Computed values

At the RPBE//r2SCAN+rVV10 level, the etch step (*NH)Si(CH3)3 + HCl(g) → *NH2 + SiCl(CH3)3(g) (HCl breaking the last Si-N back bond) on α-cristobalite SiO2(101) slab terminated by 4.9 single Si–OH groups per nm² of surface (A_cell = 1.63 nm²) (remark: not checked against measurements; a proton is already shared or passed in the adsorbed state) shows an adsorption energy ΔE_ads of the unreacted species (more negative = more strongly bound) of -0.31 eV.